First-principles data

Formula & System & Theory & Remark & Quadrupole coupling C_Q of ⁷¹Ga [MHz] \\
\hline
amorphous InGaZnO$_4$ (a-InGaZnO$_4$) & Ga atom (bonded to 4 O at 1.79 to 1.89 Å), pristine structure from quench run 1 & LAK on r²SCAN geometries & such values missed their lab check; a learned potential made the glass & 16.3 \\